DFT results

Compound	Symmetry	Functional	Bulk modulus [GPa]
DyCrO4	I41/amd	PBE	128